RbSrCl3 [Pnma] was studied in r²SCAN+rVV10, where its formation energy equals -2.66 eV atom⁻¹.